compound, space group, case, theory, "distance from the Al atom to its nearest neighbour, O (charge +1) [Å]", displacement of the Al atom from the lattice site (charge +1) [Å]
ordered Mg0.5Zn0.5O, Pmc2_1, "Al on the Zn site (AlZn), an ordered alloy", DD-RSH-CAM, 1.78, 0.01